Computed values

compound, space group, method, enthalpy of formation [eV/atom], experimental value
Si4GeSn3, Amm2, r2SCAN meta-GGA, 0.15, -
A15 PtV₃, -, HSE06 hybrid DFT, -0.53, -
CaLaMg4, Immm, GGA-PBEsol, -0.04, -
AgNO₄Zn, I4̄, HSE06 hybrid DFT, -0.34, -
aluminum orthoniobate, I4̄m2, r2SCAN meta-GGA, -3.07, -
In₄YZr, F4̄3m, r2SCAN meta-GGA, -0.32, -
NaRhTe₂, P3̄m1, RPA@r²SCAN, -0.69, -
Al₃Cu₂PtZr₃, P6̄2m, rMS-RPBEl, -0.70, -
TiSi3C4, P-4m2, r2SCAN meta-GGA, -0.26, -
ScBiS3, R3c, DFT-LDA, -1.23, -
InNaS₂, P3m1, AM05, -0.85, -
Cl₃I₃In₂KY, P1, BEEF-vdW, -1.57, -
PbSiSn₂, C2, MS0, 0.20, -
Ga₄Ir₃Pt, P4/mmm, HSE06 hybrid DFT, -0.61, -
CaCu₂ScSi₂, P3̄m1, HSE06 hybrid DFT, -0.55, -
Bi₄Br₃ISe₄, Cm, HSE06+D3(BJ), -0.66, -
AuB₄Ba₂RhRu₂, C222, GGA-PBEsol, -0.27, -
As₃GaIn₃Sb, Pm, r2SCAN meta-GGA, -0.32, -
LiNbO3-type zinc metatitanate, -, BEEF-vdW, -2.40, ZnTiO3 (R-3): formation enthalpy -309.1 kcal/mol (298 K)
TaTiRh4Al6, I4/mmm, HSE06 hybrid DFT, -1.03, -
As₃CdGeIn₂Sb, Cm, HSE06 hybrid DFT, -0.21, -
Al₂As₂BiIn, Pm, SOGGA11, -0.25, -
Hf₂RhTi, P4/mmm, GGA-PBEsol, -0.43, -
ordered Cd₀.₈Zn₀.₂Se, I4̄m2, PET-OMAD-S (machine-learned potential), -0.58, -